DFT results

- orthorhombic SnNi3 (Pmmn, orthorhombic), (011) top surface, in-plane current perpendicular to [100], single crystal, fully diffuse surfaces, setting with a < b: r²SCAN + a Boltzmann size-effect model (remark: not checked against measurements; its bulk resistivity comes from a calculation that missed its lab check) 295 K resistivity of a 5 nm-thick film 17.9 uOhm cm, 295 K resistivity of a 10 nm-thick film 13.2 uOhm cm, 295 K resistivity of a 20 nm-thick film 10.8 uOhm cm
- cubic AlOs (Pm-3m, cubic), single-crystalline, (110) top surface, I ∥ [001], specularity parameter p = 0 at all surfaces: r²SCAN + a Boltzmann size-effect model (remark: not checked against measurements; its bulk resistivity comes from a calculation that missed its lab check) 295 K resistivity of a 5 nm-thick film 10.4 uOhm cm, 295 K resistivity of a 10 nm-thick film 8.41 uOhm cm, 295 K resistivity of a 20 nm-thick film 7.38 uOhm cm
- tetragonal Ni2LuSi2 (I4/mmm, tetragonal), (001) single crystal, in-plane transport perpendicular to [100], fully diffuse surface scattering (p = 0): r²SCAN + a Boltzmann size-effect model (remark: not checked against measurements; its bulk resistivity comes from a calculation that missed its lab check) 295 K resistivity of a 5 nm-thick film 32.3 uOhm cm, 295 K resistivity of a 10 nm-thick film 26.8 uOhm cm, 295 K resistivity of a 20 nm-thick film 23.7 uOhm cm
- tetragonal W5Si3 (I4/mcm, tetragonal), orientation-averaged, single crystal, diffuse surface scattering (p = 0): PBEsol + a Boltzmann size-effect model (remark: not checked against measurements; its bulk resistivity comes from a calculation that missed its lab check) 295 K resistivity of a 5 nm-thick film 64.8 uOhm cm, 295 K resistivity of a 10 nm-thick film 56.9 uOhm cm, 295 K resistivity of a 20 nm-thick film 53.1 uOhm cm, 295 K resistivity of a 50 nm-thick film 51.0 uOhm cm
- hexagonal Al3Zr4 (P6/mmm, hexagonal), (11-20) single crystal, in-plane transport perpendicular to [0001], fully diffuse surface scattering (p = 0): r²SCAN + a Boltzmann size-effect model (remark: not checked against measurements; its bulk resistivity comes from a calculation that missed its lab check) 295 K resistivity of a 5 nm-thick film 50.7 uOhm cm, 295 K resistivity of a 10 nm-thick film 40.7 uOhm cm, 295 K resistivity of a 20 nm-thick film 35.2 uOhm cm
- tetragonal Cu2ScSi2 (I4/mmm, tetragonal), (001) single crystal, in-plane transport perpendicular to [100], fully diffuse surface scattering (p = 0): r²SCAN + a Boltzmann size-effect model (remark: not checked against measurements; its bulk resistivity comes from a calculation that missed its lab check) 295 K resistivity of a 5 nm-thick film 18.9 uOhm cm, 295 K resistivity of a 10 nm-thick film 14.7 uOhm cm, 295 K resistivity of a 20 nm-thick film 12.1 uOhm cm
- tetragonal Os2LuSi2 (I4/mmm, tetragonal), single-crystalline, (101) top surface, I ∥ [010], specularity parameter p = 0 at all surfaces: r²SCAN + a Boltzmann size-effect model (remark: not checked against measurements; its bulk resistivity comes from a calculation that missed its lab check) 295 K resistivity of a 5 nm-thick film 38.3 uOhm cm, 295 K resistivity of a 10 nm-thick film 29.7 uOhm cm, 295 K resistivity of a 20 nm-thick film 25.3 uOhm cm
- YMgCu4 (F-43m), (110) top surface, current in that plane and perpendicular to [1-10], single crystal with fully diffuse surfaces: r²SCAN + a Boltzmann size-effect model (remark: not checked against measurements; its bulk resistivity comes from a calculation that missed its lab check) 295 K resistivity of a 5 nm-thick film 27.1 uOhm cm, 295 K resistivity of a 10 nm-thick film 20.2 uOhm cm, 295 K resistivity of a 20 nm-thick film 16.5 uOhm cm
- auricupride (AuCu3), orientation-averaged, single crystal, diffuse surface scattering (p = 0): RPBE + a Boltzmann size-effect model (remark: not checked against measurements; its bulk resistivity comes from a calculation that missed its lab check) 295 K resistivity of a 5 nm-thick film 11.5 uOhm cm, 295 K resistivity of a 10 nm-thick film 7.70 uOhm cm, 295 K resistivity of a 20 nm-thick film 5.59 uOhm cm, 295 K resistivity of a 50 nm-thick film 4.20 uOhm cm
- D022 Pd3Nb (I4/mmm, tetragonal), single-crystalline, (110) top surface, I ∥ [1-11], specularity parameter p = 0 at all surfaces: r²SCAN + a Boltzmann size-effect model (remark: not checked against measurements; its bulk resistivity comes from a calculation that missed its lab check) 295 K resistivity of a 5 nm-thick film 38.5 uOhm cm, 295 K resistivity of a 10 nm-thick film 28.0 uOhm cm, 295 K resistivity of a 20 nm-thick film 22.3 uOhm cm
- CrB-type AlZr, (110) single crystal, in-plane transport perpendicular to [001], fully diffuse surface scattering (p = 0): r²SCAN + a Boltzmann size-effect model (remark: not checked against measurements; its bulk resistivity comes from a calculation that missed its lab check) 295 K resistivity of a 5 nm-thick film 75.1 uOhm cm, 295 K resistivity of a 10 nm-thick film 60.5 uOhm cm, 295 K resistivity of a 20 nm-thick film 53.3 uOhm cm
- L10 AuCu, (100) single crystal, in-plane transport perpendicular to [010], fully diffuse surface scattering (p = 0): RPBE + a Boltzmann size-effect model (remark: not checked against measurements; its bulk resistivity comes from a calculation that missed its lab check; the lattice has imaginary phonons at 295 K in one or more functionals) 295 K resistivity of a 5 nm-thick film 14.8 uOhm cm, 295 K resistivity of a 10 nm-thick film 9.39 uOhm cm, 295 K resistivity of a 20 nm-thick film 6.43 uOhm cm
- cubic Cu2LiGe (Fm-3m, cubic), orientation-averaged, single crystal, diffuse surface scattering (p = 0): PBEsol + a Boltzmann size-effect model (remark: not checked against measurements; its bulk resistivity comes from a calculation that missed its lab check) 295 K resistivity of a 5 nm-thick film 15.2 uOhm cm, 295 K resistivity of a 10 nm-thick film 11.1 uOhm cm, 295 K resistivity of a 20 nm-thick film 8.88 uOhm cm, 295 K resistivity of a 50 nm-thick film 7.48 uOhm cm
- D022 Pd3Ta, orientation-averaged, single crystal, diffuse surface scattering (p = 0): r²SCAN+SOC + a Boltzmann size-effect model (remark: not checked against measurements; its bulk resistivity comes from a calculation that missed its lab check) 295 K resistivity of a 5 nm-thick film 25.4 uOhm cm, 295 K resistivity of a 10 nm-thick film 18.3 uOhm cm, 295 K resistivity of a 20 nm-thick film 14.4 uOhm cm, 295 K resistivity of a 50 nm-thick film 12.0 uOhm cm
- Ga (Cmcm), (110) top surface, current in that plane and perpendicular to [001], single crystal with fully diffuse surfaces: r²SCAN + a Boltzmann size-effect model (remark: the lattice has imaginary phonons at 295 K in one or more functionals) 295 K resistivity of a 5 nm-thick film 16.4 uOhm cm, 295 K resistivity of a 10 nm-thick film 13.5 uOhm cm, 295 K resistivity of a 20 nm-thick film 11.9 uOhm cm
- CrB-type VB, (001) single crystal, in-plane transport perpendicular to [100], fully diffuse surface scattering (p = 0): r²SCAN + a Boltzmann size-effect model (remark: not checked against measurements; its bulk resistivity comes from a calculation that missed its lab check) 295 K resistivity of a 5 nm-thick film 20.0 uOhm cm, 295 K resistivity of a 10 nm-thick film 14.6 uOhm cm, 295 K resistivity of a 20 nm-thick film 11.6 uOhm cm
- Heusler Ni2HfAl (Fm-3m), (001) top surface, current along [110], single crystal with fully diffuse surfaces: r²SCAN + a Boltzmann size-effect model (remark: not checked against measurements; its bulk resistivity comes from a calculation that missed its lab check) 295 K resistivity of a 5 nm-thick film 43.2 uOhm cm, 295 K resistivity of a 10 nm-thick film 40.9 uOhm cm, 295 K resistivity of a 20 nm-thick film 39.7 uOhm cm
- orthorhombic Pd2B (Pnnm, orthorhombic), orientation-averaged, single crystal, diffuse surface scattering (p = 0): r²SCAN+SOC + a Boltzmann size-effect model (remark: not checked against measurements; its bulk resistivity comes from a calculation that missed its lab check) 295 K resistivity of a 5 nm-thick film 28.5 uOhm cm, 295 K resistivity of a 10 nm-thick film 21.3 uOhm cm, 295 K resistivity of a 20 nm-thick film 17.4 uOhm cm, 295 K resistivity of a 50 nm-thick film 15.1 uOhm cm
- tetragonal Ni2ZrSi2 (I4/mmm, tetragonal), single-crystalline, (111) top surface, I ∥ [1-10], specularity parameter p = 0 at all surfaces: r²SCAN + a Boltzmann size-effect model (remark: not checked against measurements; its bulk resistivity comes from a calculation that missed its lab check) 295 K resistivity of a 5 nm-thick film 23.9 uOhm cm, 295 K resistivity of a 10 nm-thick film 20.0 uOhm cm, 295 K resistivity of a 20 nm-thick film 17.9 uOhm cm
- orthorhombic ScNiAl2 (Cmcm, orthorhombic), (101) single crystal, in-plane transport perpendicular to [10-1], fully diffuse surface scattering (p = 0): r²SCAN + a Boltzmann size-effect model (remark: not checked against measurements; its bulk resistivity comes from a calculation that missed its lab check) 295 K resistivity of a 5 nm-thick film 31.7 uOhm cm, 295 K resistivity of a 10 nm-thick film 26.7 uOhm cm, 295 K resistivity of a 20 nm-thick film 23.9 uOhm cm
- AlB2-type NbB2 (P6/mmm), averaged over orientations, single crystal with fully diffuse surfaces: r²SCAN + a Boltzmann size-effect model (remark: not checked against measurements; its bulk resistivity comes from a calculation that missed its lab check) 295 K resistivity of a 5 nm-thick film 15.7 uOhm cm, 295 K resistivity of a 10 nm-thick film 12.7 uOhm cm, 295 K resistivity of a 20 nm-thick film 11.2 uOhm cm, 295 K resistivity of a 50 nm-thick film 10.3 uOhm cm
- hcp Pb, orientation-averaged, single crystal, diffuse surface scattering (p = 0): r²SCAN + a Boltzmann size-effect model (remark: the phonons aren't converged; the lattice has imaginary phonons at 295 K in one or more functionals) 295 K resistivity of a 5 nm-thick film 35.7 uOhm cm, 295 K resistivity of a 10 nm-thick film 31.0 uOhm cm, 295 K resistivity of a 20 nm-thick film 28.7 uOhm cm, 295 K resistivity of a 50 nm-thick film 27.4 uOhm cm
- monoclinic Mo3Al8 (C2/m, monoclinic), (001) single crystal, in-plane transport perpendicular to [010], fully diffuse surface scattering (p = 0): r²SCAN + a Boltzmann size-effect model (remark: not checked against measurements; its bulk resistivity comes from a calculation that missed its lab check; it has a gap in HSE06, so may be no metal) 295 K resistivity of a 5 nm-thick film 633 uOhm cm, 295 K resistivity of a 10 nm-thick film 438 uOhm cm, 295 K resistivity of a 20 nm-thick film 323 uOhm cm
- NiAs-type IrSn (P63/mmc), averaged over orientations, single crystal with fully diffuse surfaces: RPBE + a Boltzmann size-effect model (remark: not checked against measurements; its bulk resistivity comes from a calculation that missed its lab check) 295 K resistivity of a 5 nm-thick film 22.9 uOhm cm, 295 K resistivity of a 10 nm-thick film 17.3 uOhm cm, 295 K resistivity of a 20 nm-thick film 14.3 uOhm cm, 295 K resistivity of a 50 nm-thick film 12.5 uOhm cm